Simulation summary

Crystal  Symmetry  Case  Method  Remark  Result
monoclinic HfO2  P21/c  Sn on Hf's site next to interstitial H, net spin 0 μB at charge -1 and 1 μB at charge -2, in a metastable form at charge -1  HISS  one charge is never the lowest (negative U); the pair isn't bound at some charges; the host also self-traps holes; such values missed their lab check  luminescence band width at 0 K for capture of a hole by the defect with charge -2 0.62 eV
silicon  -  C interstitial (Cᵢ), net spin moment: 1 μB for charge +1, 0 μB for charge 0  hybrid DFT (HSE06)  such values missed their lab check  emission linewidth at 0 K for electron capture by the +1 charge state 0.14 eV; luminescence band width at 0 K for capture of a hole by the defect with charge 0 0.14 eV
monoclinic gallium oxide  -  defect pair of Hf incorporated on the Ga sublattice and an O monovacancy (HfGa–VO), on the 6-fold O-coordinated Ga site (mean Ga–O 2.00 Å) and the 4-fold Ga-coordinated O site (mean O–Ga 2.01 Å), magnetic moment 1 μB in the +2 charge state and 0 μB in the +1 state, metastable configuration for charges +2 and +1  DD-r²SCAN  one charge is never the lowest (negative U); the pair isn't bound at some charges; the host also self-traps holes; such values missed their lab check  luminescence band width at 0 K for capture of a hole by the defect with charge +1 0.51 eV